DFT results

Crystal; Symmetry; Case; Theory; Remark; Result
reaction IrCp(CO)2* + O* → Ir(CO)2* + cyclo[CH(O)CHCHCHCH]* on Ir(211) precovered with 7.7 O per nm²; -; 1.82 nm² surface supercell; harmonic transition-state theory on optB88-vdW//rev-vdW-DF2; "the same calculation in rev-vdW-DF2 missed its lab check on clean surfaces' barriers; an adsorbed state may be short-lived; a lower path, on which other bonds change too, may exist; only an estimate, as no saddle converged; may be too fast, as any rise to the separated fragments isn't counted"; "log10 of the forward rate constant in s⁻¹ (200 °C, per site at unit coverages) -12.5; log10 of the forward rate constant in s⁻¹ (300 °C, per site at unit coverages) -8.0; log10 of the forward rate constant in s⁻¹ (400 °C, per site at unit coverages) -4.8"
ordered Hf0.5Zr0.5O2; Pc; nearest-neighbor Ga_Hf–V_O pair, polar orthorhombic phase, Hf and Zr in alternate (001) planes, charge -2, spin 1/2, on the O site with 2 Hf and 1 Zr at a mean 2.11 Å, about C1 symmetry, nucleus: O with 2 Hf at 2.11 to 2.25 Å and 2 Zr at 2.16 to 2.20 Å, 2.2 Å from the atom with the most spin; HSE06; -; net p spin on the atom (in its PAW sphere) 0.019 electrons
hydroxylated m-HfO2(-111) with terminal and bridging OH coverages of 2.3 and 2.3 nm⁻²; -; "O atom (bonded to H and C, and to Hf of the surface; donating an H bond to O) of intact adsorbed tBuOH, coverage 0.76 × 10¹⁴ cm⁻²"; r²SCAN+rVV10; -; "bond length O-H 1.00 Å; bond length O-C 1.46 Å; bond length O-Hf (to the surface) 2.32 Å; hydrogen-bond length from H to its acceptor (donated to O) 1.62 Å; height above the adsorbate-free surface's top heavy atom 0.4 Å"
alpha-quartz silicon(IV) oxide; P3_221; nearest-neighbor Ge_Si–Na_i pair, spin magnetic moments of 1 and 0 μB in charge states 0 and -1, respectively, metastable in charge state 0; HISS; "it has rearranged away from the named sites; one charge is never the lowest (negative U); such barriers missed their lab check, and real ones can be far lower"; "classical capture barrier from the configuration-coordinate curves (electron capture at charge 0) 1.16 eV; Marcus capture barrier (electron capture at charge 0) 1.28 eV; Marcus capture barrier (hole capture at charge -1) 1.82 eV"
monolayer AgLaP2S6 in the CuInP2S6 structure; -; dipole-down state, relaxation started from a polar geometry; PBEsol with spin-orbit coupling; not checked against measurements; "valence band maximum relative to the vacuum above (at M) -6.347 eV; conduction band minimum relative to the vacuum above (at K) -4.024 eV"
C interstitial near the amorphous Al2O3/amorphous InGaZn4O7 interface; -; 1.8 Å into amorphous InGaZn4O7 from interface 1, bonded to 3 O at charge +4 and to 1 O + 2 Zn at charge 0; HSE06; "one site in one model; shallow levels aren't counted; its depth differs with its charge"; "stable charge with the Fermi level at the VBM of amorphous InGaZn4O7 4 e; stable charge with the Fermi level at the CBM of amorphous InGaZn4O7 2 e"
amorphous phase of In-Ga-Zn-O with 3:2:1 cation stoichiometry; -; "O atom (bonded to 2 In and 1 Ga; 2.99 Å from the defect) at an O vacancy (charge 0; the missing O was bonded to 2 In and 1 Ga; nearest metals In at 1.7 Å, In at 1.9 Å, Ga at 2.6 Å, Ga at 3.1 Å and Ga at 3.4 Å)"; LAK on r²SCAN geometries; "such values missed their lab check; a learned potential made the glass"; quadrupole coupling C_Q of ¹⁷O 4.42 MHz
MoSi2; I4/mmm; free-standing 2 nm diameter [110] nanowire, 106 atoms per repeat, as Mo36Si70; r²SCAN; "magnetic here, unlike the bulk, perhaps spuriously; functionals differ widely on its moments; its moments gain little, and may vanish with more k-points"; "largest atomic magnetic moment 0.23 μB; lowest atomic magnetic moment (negative if opposed to the largest) -0.01 μB; net sum of the atomic magnetic moments (per 106-atom cell) 1.02 μB"
monoclinic zirconium(IV) oxide; -; nearest-neighbor Nb_Zr–V_O pair, charge 0, spin 1/2, on the O site with 4 Zr at a mean 2.21 Å, about C1 symmetry, nucleus: Zr with 7 O at 2.05 to 2.28 Å, 3.41 Å from the atom with the most spin; HSE06; "hardly checked against measurements for such a metal; the isotropic part is numerically unsure by about 3 MHz; the isotropic part lacks core polarization"; isotropic ⁹¹Zr hyperfine coupling a -9.00 MHz
reaction Ti(CH3)2Cp2* → Ti(CH3)Cp2* + CH3* on Si-terminated C54-TiSi2(111) precovered with 5.5 I per nm²; -; 1.82 nm² surface supercell; optB88-vdW//rev-vdW-DF2; "the same calculation in rev-vdW-DF2 missed its lab check on clean surfaces' barriers; the surface itself rearranges; no saddle, and the path may rise further"; energy of the proposed path's top above the adsorbed reactant 0.19 eV
reaction ZrCl* + H* → Zr* + HCl* on Al-terminated D023-ZrAl3(110); -; -; rev-vdW-DF2; this method puts whole depositions too far uphill; reaction energy (each species adsorbed separately) 2.61 eV
c-diindium trioxide; -; Pt_In, S6 site of the In sublattice, net charge +1; HSE06 (partly with r²SCAN force constants) + T-matrix; "not checked against measurements; the defect's scattering is probably a little low; a charged defect's resonance can depend on the cell's size"; lowest resonant phonon-scattering frequency (sharp or broad, from the scattering phase shifts) 3.9 THz
am-Ga2O3; -; "Ga atom (bonded to 5 O; to 4 O without the defect; 3.20 Å from the defect) at an O vacancy (charge +2; the missing O was bonded to 3 Ga; nearest metals Ga at 1.9 Å, Ga at 2.4 Å, Ga at 2.7 Å, Ga at 3.0 Å and Ga at 3.2 Å)"; LAK on r²SCAN geometries; "such values missed their lab check; a learned potential made the glass"; quadrupole coupling C_Q of ⁷¹Ga -16.3 MHz
amorphous Ga-Zn oxide (Ga:Zn = 5:1); -; "Ga atom (bonded to 4 O; to 5 O without the defect; 3.87 Å from the defect) at an O vacancy (charge +2; the missing O was bonded to 2 Ga and 1 Zn; nearest metals Ga at 1.8 Å, Zn at 2.4 Å, Ga at 2.5 Å, Ga at 3.2 Å and Ga at 3.5 Å)"; LAK on r²SCAN geometries; "such values missed their lab check; a learned potential made the glass; the sign means little, as η is near 1"; quadrupole coupling C_Q of ⁷¹Ga -25.0 MHz
zinc blende gallium monophosphide; -; nearest-neighbor N_P–Si_Ga pair, in the q = -1 charge state; r²SCAN; -; "Bader charge of P (mean over 2 atoms 4.2 Å from the defect's centre) -0.80 e; Bader charge of Ga (mean over 2 atoms 4.6 Å from the defect's centre) 0.80 e; Bader charge of Ga (one atom 4.7 Å from the defect's centre) 0.78 e"
amorphous Ga-Zn mixed oxide with a molar Ga-to-Zn ratio of 2:1; -; "O atom (neighbours Ga at 1.84 Å (which has 4 O), Ga at 1.88 Å (4 O), Ga at 1.92 Å (5 O); 1.85 Å from the defect) at an O vacancy (charge +2; the missing O was bonded to 2 Ga and 1 Zn; nearest metals Ga at 1.9 Å, Ga at 2.2 Å, Zn at 2.5 Å, Ga at 3.4 Å and Ga at 3.5 Å), broadening of 1 eV, energy axis shifted so the ZnO peak matches experiment"; r²SCAN with a full core hole; "not checked against measurements; a learned potential made the glass"; "peak cross-section of the O K-edge absorption (1st of 2 peaks) 1.39 Mb; peak cross-section of the O K-edge absorption (2nd of 2 peaks) 0.48 Mb"
diamond-cubic Ge; Fd-3m; B on Ge's site next to N on Ge's site, at the measured lattice, charge 0, C3v symmetry, local vibrational mode: the 3rd highest of 3; r²SCAN; -; isotope shift of the harmonic wavenumber (¹⁰B in place of ¹¹B at the defect's B) 15.1 cm-1
V_O near the interface of m-ZrO2 (001) over amorphous SiO2; -; 0.8 Å into the monoclinic ZrO2 from interface 2, at a site bonded to 2 Zr, Fermi level at the VBM of monoclinic ZrO2, against O2 molecules; HSE06; "one site in one model; a lower electronic state wasn't relaxed; not checked against measurements"; formation energy (charge -2) 17.06 eV
(OH + H)/AlN(10-10) at full coverage (one OH atop each surface Al, one H atop each surface N); -; "band of the antisymmetric Si-C stretch of CH3 bonded to Si (mixed with the rock of CH3 bonded to Si; 2 modes per cell) at the reacting site after the step O-H* + SiMe3(NMe2) → O-SiMe3* + HNMe2, 0.9 nm² supercell"; r²SCAN+rVV10; the product may have lower forms; "harmonic wavenumber of the band's lowest mode 668 cm-1; harmonic wavenumber of the band's highest mode 688 cm-1"
one niobium atom incorporated in delta-phase Ni2Si at the nickel lattice site 0.7 Å below the (100) surface terminated by nickel; -; lattice constants ordered b < a < c; rev-vdW-DF2; "this method missed its lab check on pure metals; the clean slab may be magnetic; a host atom moved far off its site"; substitution energy (Nb taken from solid Nb, Ni returned to ferromagnetic solid Ni) 1.37 eV
aqueous reaction in which HF breaks the Ge-Ge bond of the Ge model cluster Ge(GeH3)(OH)2-GeH3; -; 2 extra explicit H2O, [etchant] = 1 M, direct route, no adduct; r²SCAN-D4/SMD//B3LYP-D4; "this method missed its lab check; the change with temperature is unreliable; ωB97M-V's barriers for Ge and SiGe are far above those from measured etch rates"; log10 of the Eyring rate per bond in s⁻¹ (80 °C, 1 mol/L of etchant) -7.4
alpha-aluminum(III) oxide; -; F_i, q = +1, w/o free-carrier scattering, directional avg.; PBEsol (partly with r²SCAN force constants) + T-matrix and Boltzmann transport; "the same calculation in r2SCAN missed its lab check on dopants that give free carriers; the defect's scattering is probably a little low; may not be converged in the phonon mesh"; "threshold defect concentration (lowering the lattice thermal conductivity at 300 K by 10%) 3.2e+19 cm⁻³; threshold defect concentration (lowering the lattice thermal conductivity at 300 K by 50%) 4.6e+20 cm⁻³"
InGaZnO4 (amorphous, surface OH: 6.9 nm⁻²); -; band of the O-H stretch of OH bonded to Ga (2 modes per cell) at the reacting site before the step O-H* + O-AlCl2* → (O)2AlCl* + HCl (earlier: AlCl3 monomer binds at O-H and loses Cl as HCl), 1.2 nm² supercell; r²SCAN+rVV10; "such values missed their lab check in r2SCAN+rVV10; one small patch, and a learned potential made the glass; other bonds also changed, which the equation doesn't show"; "harmonic wavenumber (intensity-weighted mean) 3806 cm-1; anharmonic wavenumber (Morse estimate) 3620 cm-1; harmonic wavenumber with D in place of H 2771 cm-1"
reactant complex of the gas-phase protolysis MoO2(acac)2 + (CH3)3CNH2 → MoO2((CH3)3CNH)(acac) + Hacac; -; "singlet; Hacac: acetylacetone (enol), acac: acetylacetonate"; PW6B95-D3(BJ)//ωB97X-D3(BJ); not checked against measurements; enthalpy at 298 K relative to the separated reactants -29.8 kJ/mol